Calculated properties

Ag3LuBr6 [R-3]
functional: r²SCAN+rVV10
crystal density: 5.94 g/cm^3
energy above the convex hull of competing phases: 28 meV per atom
cohesive energy per atom: 3.36 eV atom⁻¹

Cr3TeSe2 [Cmcm]
functional: PBEsol+DMFT at 600 K with a fixed double counting
smaller of the magnetic-ion shares of the valence and conduction band edge states in DMFT, taken as 0 when no gap exists or a wide band sets it: 0.00 %
average long-lived magnetic moment of the Cr atoms from DMFT: 4.02 μ_B

AlLiO2(1 1 2) surface [I-42d]
functional: r²SCAN+rVV10
surface energy: 1.99 J/m^2

InV2Ta [Cmmm]
functional: r²SCAN
maximum on-site magnetic moment: 2.24 μ_B
J_s: 0.00 T